{"formula": "hydroxylated monoclinic HfO2(-111), with 2.3 terminal OH and 2.3 bridging OH per nm²", "case": "Hf atom (in HHfI2O; bonded to O and 2 I, and to 3 O of the surface) of the adsorbed product of the step O-HfI3* + H2O → O-HfI2(OH)* + HI (earlier: HfI4 binds at O-H and loses I as HI), coverage 0.76 per nm²", "xc": "HSE06 ΔSCF on r2SCAN+rVV10 geometries", "remark": "its lab check passed, but had no case like this; the product may have lower forms; less sure for a transition metal in a compound", "core-level Hf 4f7/2 binding-energy shift (relative to the substrate's own line) [eV]": 0.59}